Simulation summary

* Co4NiPt4Cu (space group Cm): MVS electronic density of states near the Fermi level (within about 0.2 eV) 0.837 states/eV per atom, spin polarisation near the Fermi level -67.11 %, largest single-site spin moment (m_max) 2.109 Bohr magnetons
* Cs2Ca2AsSb (space group P4mm): r2SCAN (remark: doubtful) hole conductivity effective mass (directional harmonic mean) 3.335 mₑ